First-principles data

According to DFT-HSE06, Ac2Ti2As2O3 [I4/mmm, No. 139] has a calculated energy band gap of 0.00 eV. Experimentally, PdCl2 (rhombic, Pnnm) has a density of 4 g/cm³. According to optB86b-vdW, PdCl2 [C2/m, No. 12] has a density of 4.27 g/cm3 and a signed distance to the hull of all other phases (positive above) of 41 meV atom⁻¹. According to DFT-r2SCAN, double perovskite Ba2YOsO6 has a density of 7.36 g/cm3, a signed distance to the hull of all other phases (positive above) of -101 meV atom⁻¹ and a cohesive energy of the solid of 6.11 eV atom⁻¹. According to DFT-r2SCAN, RaLaCuSe3 [Cmcm] has an energy cost of selenium loss to the elemental solid of 1.15 eV per Se atom and a first-stage gravimetric selenium release capacity of 5.9 %. According to DFT-PBEsol, Y4Zr3O12 [P-1, No. 2] has a density of 5.51 g/cm3. At the a learned potential, on a structure that the potential relaxed and DFT didn't level, Fe7Pd2Ga [Cmmm] shows a volume after relaxation with a machine-learning interatomic potential instead of DFT of 12.66 A^3/atom, a MLFF formation energy E_form of the MLFF-optimised structure without DFT re-optimisation of -0.062 eV atom⁻¹ and an energy relative to competing phases from a machine-learning potential, on a geometry optimized with the potential but not with DFT of 155 meV atom⁻¹. According to DFT-r2SCAN, RaBaHf2O6 [Fm-3m, No. 225] has a net spin moment of 0.00 μB per atom. According to r2SCAN+rVV10, Ba3Cu2Cd2Sb4 [P-3m1] has an E_form of -0.76 eV atom⁻¹. According to r2SCAN+rVV10, Cu2TcI6 [R-3, No. 148] has a net spin moment of 0.00 μB per atom. At the DFT-PBE level, Mg3Au2In3Ga [I4mm] shows a shear elastic modulus of 15 GPa and a Young's modulus E of 40 GPa. According to DFT-r2SCAN, FeCoPt2 [P4/mmm, No. 123] has a max. atomic moment of 3.28 μB, a magnetisation μ_0M of 1.28 T and an abs(P(E_F)) of 56 %. According to r2SCAN+U+rVV10, RbTiCl3 [Cmcm] has a max. atomic moment of 1.48 μB, a magnetisation μ_0M of 0.00 T and an energetic preference for ferromagnetism over the lowest-lying alternative ordering of -134 meV per magnetic atom.